DFT results

crystal; system; theory; remark; Ga 2p3/2 chemical shift referenced to the substrate's own Ga 2p3/2 line [eV]
bare GaAs (110) substrate; "surface Ga atom (bonded to 3 As, and to N of the adsorbate; 0.2 Å below the adsorbate-free surface's top heavy atom) beside intact adsorbed SiMe3(NHSiMe3), coverage 0.74 per nm²"; PBEsol ΔSCF on r2SCAN+rVV10 geometries; its lab check passed, but had no case like this; 0.16